tetragonal Cs2V5O13 (cesium vanadium oxide) [I4mm] by r²SCAN+U → electron mass (in the ab plane) 1.7 m_e
cubic intermetallic ScNiRuSn [F-43m] by r2SCAN → colour CIELAB (L*) 74, colour CIELAB (a*) 2, colour CIELAB (b*) -2, colour CIELAB (C*) 3